compound & symmetry & theory & remark & result \\
\hline
MnP4O12 & P21, monoclinic & r²SCAN+U & without LO-TO splitting & highest optical phonon frequency at Γ 1360 cm^-1 \\
CrW2Se2S4 & R3m, rhombohedral & r²SCAN+rVV10 & - & energy above the ground-state hull 59 meV per atom; cohesive energy per atom 5.03 eV atom⁻¹; D_calc 6.96 g/cc; formation energy per atom including spin-orbit coupling -0.767 eV atom⁻¹ \\
Li4Ga3Si3O12Cl sodalite & - & r²SCAN & - & Li-projected mean phonon frequency 350 cm^-1; Ga-projected mean phonon frequency 255 cm^-1; Si-projected mean phonon frequency 594 cm^-1; O-projected mean phonon frequency 516 cm^-1; Cl-projected mean phonon frequency 116 cm^-1 \\
Ir2NbAl & P4/mmm, tetragonal & PBEsol + SOC & - & SC gap 0.12 meV; superconducting gap spread 120 %; London penetration depth λ_L 38 nm; coherence length 830 nm; γ (with electron-phonon mass enhancement) 6.2 mJ/(K² mol of formula units); electronic density of states N(E_F) for both spin directions 0.45 per eV per atom \\